DFT results

crystal; space group; system; functional; remark; result; expt.
NaLuBi2O6; R3, no. 146; -; SevenNet-l3i5 (machine-learned potential); -; V/N 15 Å³ per atom; -
TiNiCoAl; F-43m, no. 216; at 8 GPa; hybrid DFT (HSE06); -; calculated E_gap 0.0 eV; -
RhPt; P4/nmm, no. 129; -; hybrid DFT (HSE06); without LO-TO splitting; maximum zone-center phonon frequency (no LO-TO splitting) 244 cm-1; -
VGaF6; R-3, no. 148; -; LDA+U; -; calculated E_gap 2.9 eV; -
TeO3; P6322, no. 182; -; DFT (r2SCAN); -; "mass density 6.686 g/cc; average nearest-neighbour interatomic distance 1.925 Å; unit-cell edge length a 4.761 Å; cell length c 4.444 Å; shortest Te nearest-neighbor distance 1.925 Å"; TeO3 (amorphous): density = 5075 kg/m³
orthorhombic BeSiN2; Pna21; -; HLE17; -; calculated minimum vertical band gap 6.564 eV; -
MgSiF6; Fm-3m, no. 225; -; DFT (r2SCAN); without LO-TO splitting; maximum zone-center phonon frequency (no LO-TO splitting) 740 cm-1; -
CoAg5; Cmmm, no. 65; -; PET-OMat-S (machine-learned potential); not the ground state; bulk modulus 99 GPa; -
LiIrSe2; R-3m, no. 166; -3% biaxial strain in the (11-20) plane; DFT-LDA; -; V/N 17 Å³ per atom; -
NbTaAl; Imma, no. 74; -; DFT (r2SCAN); -; DOS near EF (about ±0.2 eV) 0.665 states/eV per atom; -
BaCuSn; Imm2, no. 44; on the lattice of BaAgSn; r2SCAN+SOC; -; DOS near EF (about ±0.2 eV) 0.221 states/eV per atom; -
YIn2Ga2N5; Imm2, no. 44; -; BEEF-vdW; -; orientationally averaged effective hole mass (harmonic average) 0.569 m₀; -